Calculated properties

L12 TiPd3 (Pm-3m), +0.75% biaxial strain in the (111) plane
functional: r2SCAN+rVV10
avg. Fermi velocity v<sub>F</sub>: 2.274 10⁵ m/s
energy relative to the unstrained structure: 1.945 meV atom⁻¹
half-trace of the in-plane stress tensor (compression negative): 2.965 GPa

Ga1 Sc1 Si1 Zn1 (Pmmm), on the lattice of ScZnGaAl
functional: GGA-PBEsol
remark: doubtful
avg. Fermi velocity v<sub>F</sub>: 6.196 10⁵ m/s

TaRuNiCu (Pmmm), on the lattice of TaRuPtCu
functional: r2SCAN+rVV10
remark: doubtful
avg. Fermi velocity v<sub>F</sub>: 3.456 10⁵ m/s

Ca2 Cu1 (I4/mmm)
functional: r²SCAN
avg. Fermi velocity v<sub>F</sub>: 4.489 10⁵ m/s
Drude ħω_p (rms average over x, y and z): 4.854 eV
bare in-plane plasma frequency ω<sub>p</sub>,ab: 4.819 eV
c-axis unscreened plasma energy: 4.924 eV
ρ<sub>0λ</sub> averaged over transport directions: 13.07 10⁻¹⁶ Ω m²
resistivity–mean free path product in the basal plane: 12.90 10⁻¹⁶ Ω m²

Ga1 In1 Zn2 (P4/mmm)
functional: SG4
remark: doubtful
avg. Fermi velocity v<sub>F</sub>: 11.20 10⁵ m/s

Ag1 Cu1 In1 Pd1 (P4mm), on the lattice of PdAuAgCu
functional: HSE
remark: doubtful
avg. Fermi velocity v<sub>F</sub>: 8.968 10⁵ m/s

Sr2AuCu (R3m)
functional: vdW-DF-cx
remark: doubtful
avg. Fermi velocity v<sub>F</sub>: 5.009 10⁵ m/s
c-axis unscreened plasma energy: 3.978 eV
bulk resistivity × MFP, c direction: 20.13 10⁻¹⁶ Ω m²

In1 Zn2 (C2/m)
functional: vdW-DF-cx
remark: doubtful
avg. Fermi velocity v<sub>F</sub>: 14.70 10⁵ m/s

Ga1 Hf2 Ti1 (P4/mmm), on the lattice of TiNb2Ga
functional: r2SCAN-L
remark: doubtful
avg. Fermi velocity v<sub>F</sub>: 2.276 10⁵ m/s

B2 IrAl (Pm-3m), +1.5% biaxial strain in the (110) plane
functional: GGA-PBEsol
remark: doubtful
avg. Fermi velocity v<sub>F</sub>: 3.457 10⁵ m/s

TiGe (Cmcm)
functional: r2SCAN+SOC
remark: doubtful
avg. Fermi velocity v<sub>F</sub>: 2.773 10⁵ m/s

Au1 Hf1 In1 Zn1 (F-43m)
functional: r²SCAN
remark: doubtful
avg. Fermi velocity v<sub>F</sub>: 4.966 10⁵ m/s

Li1 Mg2 Ni1 (P4/mmm), on the lattice of Mg2PdNi
functional: WC
remark: doubtful
avg. Fermi velocity v<sub>F</sub>: 6.196 10⁵ m/s

Ge1 Hf1 (Cmcm)
functional: r²SCAN
remark: doubtful
avg. Fermi velocity v<sub>F</sub>: 4.626 10⁵ m/s

L12 NiAu3 (Pm-3m)
functional: GGA-PBEsol
remark: doubtful
avg. Fermi velocity v<sub>F</sub>: 4.694 10⁵ m/s

omega-phase titanium, +2.4% uniaxial strain along [1-100], other dimensions held
functional: HSE
avg. Fermi velocity v<sub>F</sub>: 2.101 10⁵ m/s
energy relative to the unstrained structure: 6.424 meV atom⁻¹
tension-positive uniaxial stress: 5.232 GPa